Simulation summary

At the r²SCAN level, Mn$_2$CoGe (Imm2, #44) shows a ΔE$_f$ of -0.14 eV per atom.